Calculated properties

Q: What does r2SCAN+rVV10 give for BeSi2Sb2 (#5)?
A: The calculated VBM–CBM gap is 0.6 eV.

Task: estimate the DFT (r2SCAN) result for LiPtH3 (#63).
Answer: formation energy from the elements -0.3 eV atom⁻¹